crystal	method	remark	result
Ge₀.₃Te₀.₄₅Se₀.₂₅ glass	r2SCAN with HSE06's shift	a learned potential made the glass; this method failed a lab check: Tauc gap, between like materials	calculated optical band gap Eg from the Tauc plot 0.741 eV
glassy Fe₀.₇₇Nb₀.₁Si₀.₀₆B₀.₀₇	DFT-r2SCAN	a learned potential made the glass	material density 7.523 g/cm³; average coordination number 12.4; mean bond distance 2.587 Å; ΔEf 0.0421 eV per atom
Hf₀.₅₇Si₀.₃₄Al₀.₀₉O₁.₉₅₅ glass	r2SCAN+rVV10	a learned potential made the glass	material density 6.332 g/cm³; Young's modulus 113 GPa; mean cation coordination number 5.25; mean bond distance 1.958 Å; ΔEf -3.39 eV per atom
Y₀.₆₈Ti₀.₁₈La₀.₁₄O₁.₅₉ glass	DFT-r2SCAN	a learned potential made the glass	static relative permittivity εr 20.0
Na₀.₃₄Al₀.₃₁Si₀.₂Mg₀.₁₅O₁.₁₈₅ glass	DFT-r2SCAN	a learned potential made the glass	static relative permittivity εr 7.48
amorphous B67Al33 oxynitride with 32% N	r2SCAN+rVV10	a learned potential made the glass	material density 2.364 g/cm³; Young's modulus 95.3 GPa; mean cation coordination number 3.46; mean bond distance 1.590 Å; ΔEf -2.15 eV per atom
Al₀.₃₉B₀.₃₂Si₀.₁₈K₀.₁₁O₁.₄₈ glass	DFT-r2SCAN	a learned potential made the glass	static relative permittivity εr 5.74
Ge₀.₃₈Sb₀.₀₇S₀.₅₅ glass	DFT-r2SCAN	a learned potential made the glass	static relative permittivity εr 15.5